r²SCAN predicts that TaRh [P4/mmm] has a L* value of 81, a CIELAB a* of -4, a colour coordinate b* of 0.00 and a C*_ab of 4.